{"formula": "single Cu adatom at a square-microfacet (A-type) step on the Rh(111) surface", "xc": "transition-state theory on RPBE with PBEsol's prefactor", "remark": "the same calculation in r2SCAN+rVV10 missed its lab check on barriers", "rate per path of hopping on the terrace (25 °C) [s⁻¹]": 4.4e+10, "rate per path of hopping on the terrace (100 °C) [s⁻¹]": 9.4e+10}
{"formula": "single Mo adatom at a square-microfacet (A-type) step on the Cu(111) surface", "xc": "transition-state theory on r2SCAN+rVV10", "remark": "this method missed its lab check on barriers; the adatom is metastable, as it's lower once it enters or rearranges the surface; only a scale, as the barrier is under 3 kT", "rate per path of hopping on the terrace (25 °C) [s⁻¹]": 1.9e+11, "rate per path of hopping on the terrace (100 °C) [s⁻¹]": 2.7e+11, "rate per path of hopping on the terrace (250 °C) [s⁻¹]": 4e+11, "rate per path of hopping on the terrace (400 °C) [s⁻¹]": 5e+11}